[PET-MAD-S 1.6 (machine-learned potential)] Ca₃F₈Mg (Cmmm, orthorhombic): formation energy = -4.10 eV per atom